Simulation summary

Formula; System; Theory; Result
wurtzite Zn0.67Mg0.33O alloyed with Be at 4.17% of the cation sites; stress-free, Zn30Mg16Be2O48 SQS supercell, one configuration; r2SCAN+rVV10; "effective coordination number of Zn 4.0; mean bond length of Zn 1.970 Å; effective coordination number of Mg 4.0; mean bond length of Mg 1.959 Å; effective coordination number of Be 4.0; mean bond length of Be 1.705 Å"
rs-ZnO with 16.7 cation% Li and 16.7 cation% In; stress-free, Zn32Li8In8O48 SQS supercell, one configuration; r2SCAN+rVV10; "effective coordination number of Zn 5.8; mean bond length of Zn 2.130 Å; effective coordination number of In 5.9; mean bond length of In 2.160 Å; effective coordination number of Li 5.6; mean bond length of Li 2.172 Å"
zinc blende Zn0.67Mg0.33O with In on 8.33% of the cation sites and compensating vacancies on 4.17% of the cation sites; stress-free, one quasi-random Zn26Mg16In4O48 cell; r2SCAN+rVV10; "effective coordination number of Zn 4.0; mean bond length of Zn 1.970 Å; effective coordination number of Mg 4.0; mean bond length of Mg 1.961 Å; effective coordination number of In 4.0; mean bond length of In 2.056 Å"